rev-vdW-DF2 predicts that CHC(C)OH adsorbed on the Rh (211) facet has a shortest bond from adsorbate C to surface Rh of 1.94 Å, a longest C-C bond length within the adsorbate of 1.44 Å, a C-H bond length within the adsorbate of 1.10 Å, a C-O bond length within the adsorbate of 1.34 Å and a O-H bond length within the adsorbate of 0.99 Å.